First-principles data

crystal & functional & remark & ΔH_diss(298 K) of the bond [kJ/mol] & reaction entropy at 298 K and 1 bar [J/(mol K)] \\
\hline
gas-phase reaction PCl2(SH) → PCl2 + SH & PBE0-D3(BJ) & not checked against measurements & 257.1 & 144 \\